formula	symmetry	case	functional	remark	⁶⁹Ga isotropic hyperfine coupling [MHz]	⁶⁹Ga anisotropic hyperfine parameter b (A∥ = a + 2b) [MHz]
indium gallium zinc oxide	P2/m	Hg at the Ga position (HgGa), Ga and Zn ordered in rows, charge 0, spin 1/2, about Cs symmetry, nucleus: Ga with 5 O at 1.90 to 2.02 Å, 1.93 Å from the atom with the most spin	PBEsol on HSE06 geometries	the isotropic part lacks core polarization	-32.5	-0.33